First-principles data

[HSE06 ΔSCF on r2SCAN+rVV10 geometries] a-SiO2 functionalized with OH at 4.1 groups/nm², O atom (in C2H6HfO2; bonded to C and Hf; accepting an H bond from O; one of 2 alike) of the adsorbed product of the step O-H* + O-Hf(OMe)3* → (O)2Hf(OMe)2* + MeOH (earlier: Hf(OMe)4 monomer binds at O-H and loses OMe as MeOH), coverage = 0.69/nm2 (remark: its lab check passed, but had no case like this; one small patch, and a learned potential made the glass; the surface is metastable, as it has a lower form; the product may have lower forms): O 1s XPS peak position on a binding-energy scale zeroed at the adsorbate-free surface's vacuum level and calibrated with one measured line = 537.47 eV, oxygen 1s core-electron binding energy shift (ΔCEBE) from the same level in the substrate = -0.70 eV